r2SCAN meta-GGA gives scandium on the gallium sublattice at a threading mixed dislocation with b = 1/3⟨11-23⟩ in gallium(III) nitride (space group P63mc) (Burgers vector 1/3⟨11-23⟩, line along [0001], glide plane (1-100), lowest core structure found, one defect per 10.4 Å of line) a distance between Sc and its closest neighboring atom at the core, charge 0 of 2.09 Å, a Loewdin partial charge of the scandium atom at the dislocation core, for overall defect charge 0 of 1.27 e, a distance r from the core center, most stable site, charge state 0 of 3.1 Å and a ΔV/V (Voronoi) of its most favorable site in the clean core (q = 0) of 9.9 %.